* hydroxylated (-111) face of monoclinic-phase HfO2 bearing 2.3 terminal and 2.3 bridging OH groups per square nanometer, surface Hf atom (bonded to 6 O, and to O of the adsorbate; 2.0 Å below the adsorbate-free surface's top heavy atom; one of 2 alike) beside intact adsorbed Hf(OMe)4, 0.76 nm⁻² coverage: HSE06 ΔSCF on r2SCAN+rVV10 geometries (remark: its lab check passed, but had no case like this; a bond of the surface opens; less sure for a transition metal in a compound) Hf 4f7/2 binding energy shift relative to the substrate peak 0.07 eV